wurtzite GaN (space group P63mc) by HSE → computed bandgap 3.20 eV [experiment: band gap 3.4 eV (wurtzite, at Γ)]
palladium indium silicide (Pd5InSi) (space group P4/mmm, #123) by r²SCAN → computed bandgap 0.00 eV